Simulation summary

Q: What does SevenNet-0 (machine-learned potential) give for intermetallic SrNiHgGa2 (P4/mmm)?
A: The minimum optical phonon frequency ω_min at the Γ point (imaginary modes negative) is -78.86 cm⁻¹.